Computed values

InSc3N4 (No. 12)
functional: DFT-r2SCAN
density: 5.388 g/cm³
average distance from each atom to its closest neighbor: 2.241 angstrom
a-axis length: 10.64 angstrom
length of lattice vector b: 3.226 angstrom
length of lattice vector c: 5.570 angstrom
lattice angle β of the conventional cell: 99.77 deg

HgCd3Se2STe (No. 8)
functional: DFT-HSE06
density: 5.987 g/cm³
average distance from each atom to its closest neighbor: 2.635 angstrom
a-axis length: 16.19 angstrom
length of lattice vector b: 4.383 angstrom
length of lattice vector c: 7.570 angstrom
lattice angle β of the conventional cell: 117.9 deg